At the rVV10 level, Si on the Ga site (site 4 of 5) in In3Ga5Se6S2 (Pm, no. 6) (site fraction 1/10) (remark: doubtful) shows a substitution energy of 1.50 eV.
At the r2SCAN meta-GGA level, Cd on the Tl site in TlBiSSe (R3m, no. 160) (site fraction 1/7) shows a substitution energy of 0.94 eV.
At the SevenNet-l3i5 (machine-learned potential) level, In substituting for Mo in MoN (P3m1) (1 in 18) shows a substitution energy of 1.82 eV.
According to rVV10, Se on the Te site in TaSiTe (P4/nmm, no. 129) (site fraction 1/8) has a substitution energy of -0.57 eV.
According to vdW-DF2, H on the O site in CaZrTeO6 (P312, no. 149) (site fraction 1/18) (remark: doubtful: it includes the strain energy of another functional's geometry) has a substitution energy of 3.81 eV.
According to HSE06 hybrid DFT, Nb on the Ti site in TiPd6In (P4/mmm, no. 123) (site fraction 1/4) has a substitution energy of 0.54 eV.
At the r2SCAN+D3(BJ)-ATM level, Ru substituting for Cu (next to 4 Al and 4 Cu) in beta1-Cu3Al (Fm-3m) (1 in 24) (remark: doubtful) shows a substitution energy of -0.18 eV.
According to rMS-RPBEl, Ta on the Mo site in Al2MoO6 (P42/mnm, no. 136) (site fraction 1/4) has a substitution energy of -1.82 eV.
At the GGA-PBEsol level, Sn substituting for Bi in Pd2BiO4 (P-1) (1 in 4) shows a substitution energy of 0.08 eV.
At the PET-MAD-S 1.6 (machine-learned potential) level, Hg substituting for Al in L12 TiAl3 (Pm-3m) (1 in 24) shows a substitution energy of 0.67 eV.
According to vdW-DF3-opt2, Si substituting for Al (3-fold site) in La3Al2I2 (P-1) (1 in 8) (remark: doubtful: it includes the strain energy of another functional's geometry) has a substitution energy of -0.77 eV.
At the GGA-PBEsol level, Br on the Cl site in MgInCl3 (Pm-3m, no. 221) (site fraction 1/24) (remark: doubtful: the cell's symmetry or starting geometry may have kept it from a lower structure) shows a substitution energy of 0.47 eV.
At the r2SCAN meta-GGA level, Zn on the Mo site in majindeite (Mg2Mo3O8) (site fraction 1/6) (remark: doubtful: a label or description may not fit the structure that was computed) shows a substitution energy of 1.75 eV.
At the r2SCAN+SOC level, Pd on the Sn site in A15 Nb3Sn (site fraction 1/8) shows a substitution energy of 0.60 eV.
According to HSE06 hybrid DFT, P on the Se site (site 2 of 2) in MgZnSe2 (Pmc21, no. 26) (site fraction 1/16) (remark: doubtful: it includes the strain energy of another functional's geometry) has a substitution energy of 2.76 eV.
At the MACE-MPA-0 (machine-learned potential) level, In substituting for Fe in Fe2Al3Si (Fd-3m) (1 in 8) shows a substitution energy of 3.36 eV.
According to AM05, Bi substituting for Mg in MgPb2SnS4 (P-1) (1 in 4) (remark: doubtful) has a substitution energy of 2.41 eV.
At the GGA-PBEsol level, Zr at a substitutional site in face-centered cubic Pd (site fraction 1/27) shows a substitution energy of -4.07 eV.
According to GGA-PBEsol, Na substituting for Sr (next to 12 Rh and 6 Zn) in Sr2Rh5Zn5 (Pmmm) (1 in 4) has a substitution energy of 1.88 eV.
According to r2SCAN+D4, Sr on the Rb site (site 1 of 2) in RbCl (R3m, no. 160) (site fraction 1/14) (remark: doubtful) has a substitution energy of 0.95 eV.
According to r2SCAN+rVV10, Li on the Na site (site 1 of 2) in Na2MnSiO4 (Pc, no. 7) (site fraction 1/8) has a substitution energy of -0.31 eV.
According to GGA-PBEsol, Cr on the Ni site in inverse spinel NiFe2O4 (Imma, no. 74) (site fraction 1/4) (remark: doubtful) has a substitution energy of -2.15 eV.
According to MS0, Au on the In site (4-fold site) in MgLa2Zn4In3 (C222, no. 21) (site fraction 1/9) (remark: doubtful: it includes the strain energy of another functional's geometry) has a substitution energy of -0.16 eV.
At the HSE06 hybrid DFT level, Pt on the Co site in V2Mn3CoSi2 (R3m, no. 160) (site fraction 1/4) shows a substitution energy of 0.20 eV.
According to HSE06 hybrid DFT, Y on the Hf site in Hf2Ge (I4/mcm, no. 140) (site fraction 1/16) has a substitution energy of 0.75 eV.
According to GGA-PBEsol, Ta substituting for U in U3Sb4 (I-43d) (1 in 12) has a substitution energy of 1.23 eV.
At the r2SCAN meta-GGA level, Mn on the vanadium site in trirutile WV2O6 (site fraction 1/8) shows a substitution energy of 1.47 eV.
According to r2SCAN+SOC, In on the Sb site in Ca5Sb3 (P63/mcm, no. 193) (site fraction 1/12) (remark: doubtful: it includes the strain energy of another functional's geometry) has a substitution energy of 1.85 eV.
At the r2SCAN+SOC level, In on the Ge site in ZrCuGe (I4/mmm, no. 139) (site fraction 1/10) (remark: doubtful: it includes the strain energy of another functional's geometry) shows a substitution energy of 1.57 eV.
According to MS-B86bl, Bi on the Pt site in Sn3PtS3Se5 (P3m1, no. 156) (site fraction 1/4) (remark: doubtful: it includes the strain energy of another functional's geometry) has a substitution energy of 1.07 eV.
At the PET-OMat-S (machine-learned potential) level, Mn substituting for Mg in MgSc3S (Pm-3m) (1 in 8) shows a substitution energy of 1.34 eV.
According to r2SCAN meta-GGA, Ru on the Fe site (next to 4 Fe and 8 Ni) in Fe3Ni5 (Cmmm, no. 65) (site fraction 1/12) has a substitution energy of 0.46 eV.